First-principles data

According to r2SCAN+rVV10, Ca2PdTe [R-3m] has a lowest optic-mode frequency ω_opt,min of 80 1/cm and a highest zone-centre vibrational frequency including the LO shift of 229 1/cm.
According to r2SCAN+rVV10, KLi3Se2 [P-3m1, No. 164] has a lowest optic-mode frequency ω_opt,min of 92 1/cm, a highest zone-centre vibrational frequency including the LO shift of 428 1/cm and a total hyperbolic bandwidth of 200 1/cm.
At the r2SCAN+rVV10 level, NaBBr4 [I4_1/a, No. 88] shows a lowest optic-mode frequency ω_opt,min of 27 1/cm, a highest zone-centre vibrational frequency including the LO shift of 608 1/cm and a Na vibrational wavenumber (in phase with its own images) of 129 1/cm.
According to r²SCAN, PbHg2F6 [I4/mmm, No. 139] has a lowest optic-mode frequency ω_opt,min of 32 1/cm and a spectral width with ε′ < 0 between 30 and 330 cm⁻¹ of 161 1/cm.
According to r2SCAN+rVV10, RbVCl6 [R-3, No. 148] has a lowest optic-mode frequency ω_opt,min of 59 1/cm, a highest zone-centre vibrational frequency including the LO shift of 387 1/cm and a Rb vibrational wavenumber (in phase with its own images) of 66 1/cm.
At the r2SCAN+D4 level, Li2Zr(CN2)3 [R-3c, No. 167] shows a lowest optic-mode frequency ω_opt,min of -17 1/cm and a highest zone-centre vibrational frequency including the LO shift of 2283 1/cm.
At the r2SCAN+rVV10 level, KNb(BO3)2 [R-3, No. 148] shows a lowest optic-mode frequency ω_opt,min of 122 1/cm, a highest zone-centre vibrational frequency including the LO shift of 1435 1/cm, a total hyperbolic bandwidth of 459 1/cm and a wavenumber of the lowest infrared-active vibration of 127 1/cm.
At the r2SCAN+rVV10 level, potassium metatitanate (K2TiO3) [Cmcm, No. 63] shows a lowest optic-mode frequency ω_opt,min of 58 1/cm, a highest zone-centre vibrational frequency including the LO shift of 864 1/cm and a total hyperbolic bandwidth of 505 1/cm.
At the r2SCAN+rVV10 level, GeICl [Pnma, No. 62] shows a lowest optic-mode frequency ω_opt,min of 29 1/cm and a highest zone-centre vibrational frequency including the LO shift of 316 1/cm.
According to r2SCAN+rVV10, TlNdS2 [R-3m, No. 166] has a lowest optic-mode frequency ω_opt,min of 46 1/cm, a wavenumber of the lowest infrared-active vibration of 46 1/cm and a spectral width with ε′ < 0 between 30 and 330 cm⁻¹ of 76 1/cm.
At the r2SCAN+rVV10 level, KNaSe [Pnma, No. 62] shows a lowest optic-mode frequency ω_opt,min of 62 1/cm, a highest zone-centre vibrational frequency including the LO shift of 218 1/cm and a K vibrational wavenumber (in phase with its own images) of 116 1/cm.
At the r2SCAN+rVV10 level, TlBaLaBr6 [P-6, No. 174] shows a lowest optic-mode frequency ω_opt,min of 19 1/cm and a highest vibrational frequency of 174 1/cm.